Calculated properties

Compound; Functional; Remark; log10 of the forward rate coefficient in s⁻¹ at 200 °C; log10 of the forward rate coefficient in s⁻¹ at 300 °C; log10 of the forward rate coefficient in s⁻¹ at 400 °C
reaction RhCp(CO)* → Rh(Cp)* + CO* on Rh(100); harmonic transition-state theory on rev-vdW-DF2; "this method missed its lab check on barriers; a ligand is bound by another atom than usual; an adsorbate's ring lies on the surface, and has nearly left its metal"; 11.9; 12.1; 12.2